{"compound": "Hf2BeB", "space_group": "Amm2", "method": "DFT-PBEsol", "density [g/cm³]": 11.33, "energy above competing phases [meV/atom]": 60, "states at Fermi level [per eV per atom]": 0.84}
{"compound": "chalcopyrite GaLiTe2", "system": "gap: HSE06, wavelength: 248, period: 100, width: 30, height: 190", "method": "r2SCAN+rVV10 with the gap of HSE06, with independent particles", "film's refractive index n at 248 nm": 2.80, "film's extinction coefficient k at 248 nm": 1.63}
{"compound": "Al2LiPS2", "space_group": "Cmc21", "method": "DD-RSH-CAM", "calculated band gap [eV]": 4.05}
{"compound": "NbTi2Ag2LaO9", "space_group": "Fmmm", "method": "r2SCANh", "energy of formation [eV per atom]": -2.73}
{"compound": "ScSiO2N", "space_group": "C2/m", "system": "temperature: 300, grain: 20", "method": "Boltzmann equation in PET-MAD, on a structure that the potential relaxed and DFT didn't", "mean lattice thermal conductivity at 300 K by the Boltzmann equation in a learned potential [W/(m K)]": 18.91, "lattice thermal conductivity in its best direction at 300 K by the Boltzmann equation in a learned potential [W/(m K)]": 27.44, "lattice thermal conductivity in its worst direction at 300 K by the Boltzmann equation in a learned potential [W/(m K)]": 9.29, "ratio of the best direction's lattice thermal conductivity to the worst's at 300 K by the Boltzmann equation in a learned potential": 2.95, "mean lattice thermal conductivity with one isotope of each element at 300 K by the Boltzmann equation in a learned potential [W/(m K)]": 18.98, "mean width of the phonons, as a share of their frequency, at 300 K by the Boltzmann equation in a learned potential [%]": 0.93}
{"compound": "ScSiTe", "space_group": "P-3m1", "method": "r2SCAN+D4", "bulk modulus [GPa]": 37}
{"compound": "Re6Ra4O19", "space_group": "I23", "method": "r2SCAN, quasi-harmonic to first order", "mean linear thermal expansion at 300 K by r2SCAN [10⁻⁶/K]": 5.6, "mean linear thermal expansion from 300 to 1000 K by r2SCAN [10⁻⁶/K]": 6.6, "mean Grüneisen parameter at 300 K by r2SCAN": 1.03, "thermal pressure coefficient at 300 K by r2SCAN [MPa/K]": 2.26}
{"compound": "ordered Ta0.5Nb0.5Ni4", "space_group": "P4/m", "method": "DFT-r2SCAN", "volume [Å³ per atom]": 11.7}